Simulation summary

Calculations on t-phase ZrO$_{2}$ (space group P42/nmc) with 6.25 cation% Ca and 6.25 cation% W (stress-free, one quasi-random Zr28Ca2W2O64 cell) with LDA (remark: the same calculation in r2SCAN+rVV10 missed its lab check) yield an energy relative to the polar o-phase (Pca2_1) of -11.9 meV per formula unit.

With RPBE//rev-vdW-DF2, we obtain for a layer of adsorbed methylcyclopentadienyl on Ir(100) (1.86 nm² cell) (remark: not checked against measurements; a forced packing, past saturation) a ΔE$_{f}$ per adsorbate at 3.2 nm^-2 vs. CH$_{4}$(g) and H$_{2}$(g), mean of 6.88 eV.

With dielectric-dependent range-separated hybrid r2SCAN, we obtain for a vacancy of In beside an adatom of H in free-standing monolayer InSe (remark: one charge is never the lowest in HSE06 (negative U); such values missed their lab check) a (0/1+) defect level above the top of the valence band of 0.54 eV, a (0/1+) defect level below the bottom of the conduction band of 2.64 eV and a Fermi-level position of the +1/0 charge-state transition, with the vacuum level as zero of -6.41 eV.

With r2SCAN+rVV10//rev-vdW-DF2, we obtain for the dissociation of adsorbed (CH3)2NNH2 into adsorbed CH3N(CH2)NH2 and H on PF3-precovered Rh(111) (3.0 PF3 per nm²) (A = 1.01 nm²) (remark: the same calculation in rev-vdW-DF2 missed its lab check on clean surfaces' barriers; the barrier may be too high, as the path starts above the reactants' lowest state; the layer rearranges into a higher form than its reference, and a lower one may exist; any barrier to entering the layer is left out; the slab's lower magnetic state isn't used) a transition-state energy referenced to the vapour-phase reactant of -1.13 eV.

With G0W0@ωB97X-D3(BJ)//ωB97X-D3(BJ), we obtain for gaseous SeO2Br (name: bromodioxoselenium) (remark: not checked against measurements) an ionisation energy of occupied level 13, counted from the highest, degenerate levels grouped of 16.0 eV, an ionisation energy of occupied level 14, counted from the highest, degenerate levels grouped of 16.2 eV, an ionisation energy of occupied level 15, counted from the highest, degenerate levels grouped of 20.7 eV, an ionisation energy of occupied level 16, counted from the highest, degenerate levels grouped of 21.4 eV, an ionisation energy of occupied level 17, counted from the highest, degenerate levels grouped of 25.6 eV and an ionisation energy of occupied level 18, counted from the highest, degenerate levels grouped of 30.1 eV.

Calculations on the reaction Si-O + HBr → Si-Br + H-O of one molecule with one Si-O bond in amorphous-phase La$_{2}$Si$_{2}$O$_{7}$ (at one 1.66 Å bond picked as typical, with the attacked Si bonded to 4 O, and the leaving O to 2 Si at an angle of 118° to the bond) with r2SCAN+rVV10 (remark: not checked against measurements; a learned potential made the glass; other bonds change too; the search is unsure in glasses with a metal) yield an encounter complex energy relative to the infinitely separated molecule and glass of 1.91 eV.

With r2SCAN, we obtain for an In atom (neighbours O at 2.03, 2.12, 2.12, 2.25 and 2.31 Å; nearest metal Ga at 2.99 Å; 2.46 Å from the defect) at an O vacancy (charge +2; the missing O was bonded to 3 In and 1 Ga; nearest metals In at 2.4 Å, In at 2.5 Å, In at 2.5 Å, Ga at 2.5 Å and Ga at 3.2 Å) in In-Ga-Zn oxide (amorphous, 1:4:1 metal atomic ratio) (remark: such values missed their lab check, which had only other elements; a learned potential made the glass; includes a lasting rearrangement of the glass) a quadrupole coupling constant C_Q of ¹¹⁵In of 273 MHz and an asymmetry η$_{Q}$ of the quadrupole coupling tensor of 0.37.

With RPBE//rev-vdW-DF2, we obtain for PF$_{3}$ adsorbed on the (100) facet of NiAl with Al as the terminating layer (remark: the same calculation in rev-vdW-DF2 missed its lab check on binding energies) an adsorption free energy in the harmonic approximation at 200 °C and 10 Pa of -0.41 eV, an adsorption free energy in the harmonic approximation at 300 °C and 10 Pa of -0.17 eV and an adsorption free energy in the harmonic approximation at 400 °C and 10 Pa of 0.07 eV.